[HISS] H interstitial at SiO2/polar Al0.25Ga0.75N interfaces, 3.6 Å into the amorphous SiO2 from interface 2, the N face, (000-1), of Al0.25Ga0.75N against SiO2, bonded to 1 O at charge +1, bonded to 1 Ga at charge -1 (remark: one site in one model; includes a wider rearrangement of the stack; the same calculation in HSE06 missed its lab check): E(+1/-1) − EV, with EV of Al0.25Ga0.75N = 3.69 eV
[PBEsol on rescaled r²SCAN geometries] platinum dialuminide [Fm-3m], isolated [110] wire in vacuum, 0.46 nm in diameter,, 4 atoms per repeat, as Al3Pt (remark: this method missed its lab check on elements' work functions): work function = 4.17 eV
[DD-PBE0 on HSE06 geometries] cubic yttrium oxide [Ia-3], F_O–Vac_O center, charge 0, spin 1/2, about C1 symmetry, nucleus: Y with 4 O at 2.22 to 2.35 Å and 1 F at 2.58 Å, with the most spin (remark: hardly checked against measurements for such a metal; the orbital term is left out, and may be large; the isotropic part lacks core polarization): isotropic part of the ⁸⁹Y hyperfine tensor = -39.2 MHz, axial component b of the ⁸⁹Y hyperfine tensor (where A∥ = a + 2b) = -4.55 MHz
[r²SCAN ΔSCF] a-InGaZnO (In:Ga:Zn = 3:1:2), O atom (of those within 4 Å) whose 1s level changes most at an O vacancy (charge +2) (remark: not checked against measurements; a learned potential made the glass; without the cell's charged background, about 0.2 eV higher per unit of positive charge; some sites aren't minima in HSE06; some sites include a lasting rearrangement of the glass): average O 1s binding energy shift of 29 sites with respect to the O average in the defect-free film = 0.42 eV, ΔBE(O 1s) relative to the O mean in the defect-free film (min of 29 sites) = -0.47 eV, O 1s core-level binding energy shift relative to the O average in the defect-free film (maximum over 29 sites) = 1.21 eV, mean O 1s core-level binding-energy shift over the 6 sites bonded to 2 In, 1 Ga and 1 Zn (relative to the O mean in the defect-free film) = 0.56 eV, average O 1s BE shift for the 5 sites with 2 In and 2 Zn nearest neighbors (vs. the O mean in the defect-free film) = 0.49 eV
[PBEsol ΔSCF on r²SCAN+rVV10 geometries] hydroxylated hexagonal La2O3(0001) surface at a coverage of 10.0 OH nm⁻², surface O atom (bonded to 3 La, and to Al of the adsorbate; 0.8 Å below the adsorbate-free surface's top heavy atom) beside the adsorbed product of the step O-AlEt2* + H2O → O-AlEt(OH)* + C2H6 (earlier: AlEt3 monomer binds at O-H and loses Et as C2H6), coverage 0.83 per nm² (remark: its lab check passed, but had no case like this; one of several forms of this termination; the surface is metastable, as it has a lower form; the substrate's O line converged slowly; the product may have lower forms; a little less sure, as it converged slowly): O 1s BE shift from the substrate signal = 0.70 eV
[optB88-vdW//rev-vdW-DF2] the reaction CH3OH* → CH3O* + H* on Ir(111) precovered with 2.9 CH2CHCH2 per nm², 1.03 nm² cell (remark: the same calculation in rev-vdW-DF2 missed its lab check on clean surfaces' barriers; any barrier to entering the layer is left out): apparent activation energy relative to the gas-phase reactant = 0.03 eV
[ωB97M-V/SMD//B3LYP-D4] transition state 1 of the Si(NH2)2(OH)-NH2 + H2PO4⁻ reaction in water (Si-N cleavage, silicon nitride cluster model), 3 further explicit waters, etchant at 1 mol/L, associative path; at this point: Si-O forms: WBI of the Si–N bond to the leaving group = 0.51, intrinsic atomic orbital (IAO) charge on the Si center = 1.80 e, intrinsic atomic orbital (IAO) charge of the departing nitrogen = -0.77 e, forming-bond Si–O Wiberg index = 0.12
[RPBE//r²SCAN+rVV10] Fe(110) with an adatom, reaction Fe* + 2 HCl(g) + pyridine(g) → FeCl2(py)(g) + H2(g) (py = pyridine) at the added Fe atom (originally bonded to 4 Fe), 1.44 nm² cell (remark: not checked against measurements): overall reaction energy per atom removed = -1.21 eV
[r²SCAN with HSE06 band edges] B-tantalum pentoxide [C2/c], As_Ta center (remark: a further charge may be stable): maximum stable charge state = 1 e
[RPBE//r²SCAN+rVV10] hydroxylated monoclinic HfO2(-111) surface with terminal and bridging OH densities of 2.3 and 2.3 nm⁻², respectively, reaction O-Zr(C5H5)(NMe2)2* + H2O → O-Zr(C5H5)(NMe2)(OH)* + HNMe2 (co-reactant's ligand exchange; following O-H* + ZrCp(NMe2)3 → O-Zr(C5H5)(NMe2)2* + HNMe2; the grafted Zr is bonded to two O of the surface), 1.31 nm² cell (remark: not checked against measurements): adsorption energy prior to reaction, negative for binding = -0.60 eV, E(separated products) − E(separated reactants) = -1.74 eV, energy of reaction from isolated reactants to adsorbed products, before any product desorbs = 0.43 eV
[r²SCAN on HSE06 geometries] 4H-silicon carbide [P6_3mc], Be_Si–Sc_Si center, 4H polytype, charge -2, spin 1/2, on the hexagonal site of Si and the quasi-cubic site of Si, about Cs symmetry, nucleus: C with 3 Si at 1.84 Å and 1 Be at 1.87 Å, 2.93 Å from the atom with the most spin, mean of 2 alike (remark: in a test radical the isotropic part was over 25% off the all-electron value): carbon-13 contact hyperfine coupling = 16.1 MHz, axial component b of the carbon-13 hyperfine tensor (A∥ = a + 2b) = 3.92 MHz
[PBEsol on r²SCAN geometries] vanadium nitride [P-6m2], Ga_V center, rich limits set by the pure elements or spontaneous vacancies, ignoring other compounds (remark: not checked against measurements): Ga impurity formation energy in the V-rich limit, referenced to bulk Ga = 4.74 eV, Ga impurity formation energy in the N-rich limit, referenced to bulk Ga = 1.99 eV
[PBEsol] cluster of 2 Au atoms on a MoSe2 monolayer, lowest form found, unreacted with the surface (remark: the same calculation in r2SCAN+rVV10 missed its lab check): Eb = [n E_adatom/slab − E_cluster/slab − (n − 1) E_slab]/n = 0.87 eV, reaction energy for cluster(N) → cluster(N−1) + isolated adatom, all adsorbed = 1.74 eV, formation energy per atom relative to the bulk metal = 1.76 eV, cluster binding energy per atom with respect to atoms in vacuum (> 0 if bound) = 1.98 eV
[HSE06] carbon interstitial (C_i) in the vicinity of the SiO2–4H-SiC(1-100) interface, 0.6 Å into the amorphous SiO2 from interface 2, bonded to 1 O + 1 Si at charge +2, bonded to 3 Si at charge -2 (remark: one site in one model; one charge is only metastable; includes a wider rearrangement of the stack; its rebonding leaves an atom further out short of a bond; the defect moves or rebonds away from this site; this method missed its lab check): (-1/-2) charge transition level above the VBM of 4H-SiC = 3.58 eV, -1/-2 transition level below the CBM of 4H-SiC = -0.45 eV, ε(-1/-2) − E_VBM, a-SiO2 = 6.06 eV, (-1/-2) charge transition level below the CBM of amorphous SiO2 = 1.41 eV
[r2SCAN] wurtzite gallium nitride, N_i–N_i center, charge +1, C1 symmetry, local vibrational mode: the 7th highest of 7, in a phonon gap: squared amplitude of the normalized mass-weighted eigenvector on a Ga atom 1.88 Å from the defect N = 0.04
[BEEF-vdW on rescaled rev-vdW-DF2 geometries] one Pd atom filling a monovacancy 3.6 Å beneath the Cu(100) surface (remark: the same calculation in rev-vdW-DF2 missed its lab check on pure metals): substitution energy E_sub (Pd on the Cu site, elemental solid reference states) = -0.41 eV, segregation energy E_seg with respect to the same type of site at a depth of 5.4 Å (negative if this site is favoured) = 0.01 eV
[PBEsol] one Bi adatom at the A step of Pd(111), the step with a square microfacet: E_step − E_terrace (adatom at the lower step edge) = -0.906 eV
[BEEF-vdW on rescaled rev-vdW-DF2 geometries] outdiffusion of atomic fluorine at the cobalt/silicon-terminated CoSi(100) surface, 1.3 F atoms/nm², from its most stable site 2.15 to 4.3 Å deep to that up to 2.15 Å deep (remark: not checked against measurements; the saddle leads to a state with a displaced host atom; not the effective barrier, as the route passes a lower minimum that would trap the atom): transition-state energy relative to the initial state, excluding zero-point energy = 0.04 eV
[r²SCAN+rVV10//rev-vdW-DF2] cleavage of Si2H6* into SiH3SiH2* and H* on NiSi(111) with Ni/Si termination and 1.9 preadsorbed Cp per nm², 1.54 nm² cell (remark: the same calculation in rev-vdW-DF2 missed its lab check on clean surfaces' barriers; getting through the layer probably has a higher barrier; it binds differently on the clean surface; the clean surface's cell may differ in width; the clean surface's value is doubtful): ETS(covered) − ETS(clean), both relative to the gas phase = 0.22 eV
[PBEsol] (101) surface of α-cristobalite SiO2 with 4.9 Q³ silanols/nm², band of the O-H stretch of hydrogen-bonded OH bonded to Si (mixed with the O-H stretch of hydrogen-bonded OH bonded to Hf and Si; one mode per cell) at the reacting site after the step O-HfI3* + H2O → O-HfI2(OH)* + HI (earlier: HfI4 binds at O-H and loses I as HI), 1.6 nm² cell (remark: not checked against measurements; the product may have lower forms): infrared intensity per cell for polarization perpendicular to the surface = 120 km/mol
[LAK with a full core hole on r²SCAN geometries] a-InGaZnO (In:Ga:Zn = 2:3:1), O atom (neighbours In at 2.08 Å (which has 5 O), In at 2.08 Å (6 O), Zn at 2.15 Å (5 O), In at 2.50 Å (5 O); 3.76 Å from the defect) at an O vacancy (charge 0; the missing O was bonded to 3 In and 1 Ga; nearest metals In at 1.7 Å, In at 2.3 Å, Ga at 2.5 Å, Ga at 2.8 Å and In at 2.8 Å), 1 eV broadening, energy scale calibrated to ZnO's measured peak (remark: not checked against measurements; a learned potential made the glass): cross section at the 1st of 2 maxima in the O K-edge NEXAFS spectrum = 0.69 Mb, absolute height of the 2nd of 2 peaks in the oxygen K-edge absorption spectrum = 0.75 Mb
[r2SCAN] titanium at the coherent heterophase boundary joining the (111) plane of rhodium to the (0001) plane of ruthenium, one solute atom per 0.75 nm², matched at 1:1 surface cells, rotated by 0°, Ru strained by -0.6% and -0.6% (remark: not checked against measurements; an idealized interface, with no sites tried inside the Ru): E_seg,min (from a bulk Rh substitutional site, negative if bound) = 0.15 eV
[harmonic transition-state theory on r²SCAN+rVV10//rev-vdW-DF2] reaction ScI* + H* → Sc* + HI* on Sc/Si-terminated ScSi(010) (axes c < a < b) (remark: the same calculation in rev-vdW-DF2 missed its lab check on barriers; the saddle is mainly another motion than the bond's breaking): log10 kb (s⁻¹ per site, unit coverages) at 300 °C = 12.9
[PBE0-D3(BJ) on r²SCAN+rVV10 geometries] amorphous SiO_x (x = 1.75) in a supercell of composition Si40O70, reaction Si-O + HBr → Si-Br + H-O of one molecule with one Si-O bond, at one 1.65 Å bond picked for a low transition state, with the attacked Si bonded to 3 O and 1 Si, and the leaving O to 2 Si at an angle of 135° to the bond (remark: the same calculation in r2SCAN+rVV10 missed its lab check on reaction energies; the glass is a bond-switching model): ΔrE relative to the infinitely separated molecule and glass, negative if exoergic = -0.23 eV